First-principles data

Crystal, Symmetry, Case, Functional, Result, measured
Ba3CdTa2O9, P-3m1, "temperature: 300, mass of: Cd, mass: 24.3", "Boltzmann equation in r²SCAN, with Cd's mass set to 24.3", "directionally averaged κ_L at 300 K from the r2SCAN phonon BTE with one element's mass altered 2.25 W m⁻¹ K⁻¹; largest eigenvalue of κ_lat (r2SCAN, phonon BTE, T = 300 K, one element's mass altered) 2.56 W m⁻¹ K⁻¹; lowest directional κ_L at 300 K (r2SCAN, phonon BTE, mass of one element altered) 1.62 W m⁻¹ K⁻¹; lattice thermal conductivity anisotropy κ_max/κ_min at 300 K with one element's mass changed (BTE, r2SCAN) 1.58; isotopically pure average lattice thermal conductivity at 300 K (r2SCAN, BTE, one element's mass changed) 2.25 W m⁻¹ K⁻¹; average frequency-normalised phonon broadening at 300 K from Boltzmann transport in r2SCAN with a modified mass for one element 4.40 %", -
SrZn2As2, P-3m1, -, r²SCAN, "κ_lat along the a axis at 300 K from the phonon Boltzmann equation in r2SCAN 5.87 W m⁻¹ K⁻¹; κ_L along b at 300 K (r2SCAN, phonon BTE) 5.87 W m⁻¹ K⁻¹; c-axis lattice thermal conductivity at 300 K from the Boltzmann transport equation with r2SCAN 3.28 W m⁻¹ K⁻¹; cutoff MFP giving half of the total lattice thermal conductivity at 300 K by the BTE with the r2SCAN meta-GGA 46.4 nm; isotopically pure average lattice thermal conductivity at 300 K (r2SCAN, BTE) 5.05 W m⁻¹ K⁻¹; four-phonon scattering fraction for heat-carrying modes at 300 K from the Boltzmann transport equation with r2SCAN 7.5 %", -
Na2SrO2(0001) surface, P-3m1, -, r²SCAN, IP 2.74 eV, -
scheelite SrWO4, I41/a, -, r²SCANh, ε(0) 8.5, "static permittivity = 7.9 (ceramic, microwave frequency)"
Tc8Rh, I4/mmm, -, r²SCAN, volumetric mass density 11.52 g/cm^3; energy relative to competing phases 111 meV/atom; atomization energy per atom 6.14 eV per atom; D(E_F) 1.11 per eV per atom, -
ScInTe3, C2/m, (40-1) surface, r²SCAN, surface formation energy 0.22 J/m^2, -
LaAgZnAs2, P3m1, -, HSE06, lattice thermal conductivity along the most conductive direction at 300 K from the Boltzmann transport equation with HSE06 2.26 W m⁻¹ K⁻¹, -
CePt2B2C, I4/mmm, -, r²SCAN+rVV10, highest magnetic moment on any atom 0.80 μ_B; net magnetization 0.00 T; magnitude of the spin polarization at the Fermi level 0.00 %; energy change from FM to the most stable non-FM ordering -6 meV per magnetic atom, -
SrMg2Bi2, P-3m1, (10-11) surface, r²SCAN, IP 3.89 eV, -
MgGa2SiN4, I-42m, -, DD-r²SCANH with spin-orbit coupling, offset of the lowest direct gap above the band gap computed with DD-r²SCANH 0.17 eV, -
La6Al11TaO28, C2, "gap: G0W0, wavelength: 193, period: 100, width: 30, height: 150", "Meep, on r²SCAN with the gap of G0W0 from r²SCAN", extinction ratio of the wire-grid polariser at a wavelength of 193 nm -0.1 dB; wire-grid polarizer transmittance at 193 nm 96 %, -
MnFeGaO4, Imma, "temperature: 300, mass of: Ga, mass: 180.9", "Boltzmann equation in r²SCAN+U, with Ga's mass set to 180.9", "mean relative phonon linewidth at 300 K (BTE, r2SCAN+U, one element's mass changed) 2.08 %; relative coherence contribution to the lattice thermal conductivity at 300 K (BTE, r2SCAN+U, mass of one element modified) 3.23 %; proportion of heat-carrying phonon scattering caused by 4-phonon interactions at 300 K (Peierls-Boltzmann equation, r2SCAN with a Hubbard U correction, one element assigned a different mass) 4.1 %; phonon MFP at 50% κ_L accumulation at 300 K from the r2SCAN+U BTE with the atomic mass of one element modified 125.4 nm", -
Bi3InO6, R-3, -, "r²SCAN with the gap of HSE06, with independent particles", max. principal optical refractive index extrapolated to zero photon energy 2.30; oscillator energy in the single-oscillator model of refractive index dispersion 6.5 eV, -
Al5Sb3Te3(22-1) surface, Cm, -, r²SCAN, surface formation energy 0.59 J/m^2, -
ZnCr2Te4(100) surface, Fd-3m, -, r²SCAN, surface formation energy 0.51 J/m^2, -
Sr3Ir, Cmcm, -, r²SCAN, modulus of rigidity 13 GPa; elastic modulus (E) 32 GPa, -